First-principles data

compound & space group & method & remark & result \\
\hline
tetragonal Sr$_2$FeScAsO$_3$ & P4/nmm & r2SCAN meta-GGA & - & V/N 16.4 Å³ per atom \\
cubic ScRh$_2$ & Fd-3m & r2SCAN meta-GGA & - & real part of the dielectric function at 633 nm -18; imaginary relative permittivity (2nk) at 633 nm 39 \\
GdZnPO & R-3m & r2SCAN meta-GGA & - & hole eff. mass (ab plane) 0.38 m0; m$_h$* along c 5.3 m0 \\
hexagonal SrLa$_2$Au$_6$ & P6/mmm & r2SCAN meta-GGA & metallic, and in good metals electrons carry most of the heat & Pugh's ratio B/G 5.06; speed of longitudinal sound waves 2.87 km/s; transverse wave speed c$_T$ 1.14 km/s; Debye sound velocity v$_D$ 1.29 km/s; θ$_D$ 132 K; minimal lattice thermal conductivity (k$_{min}$) 0.34 W m⁻¹ K⁻¹ \\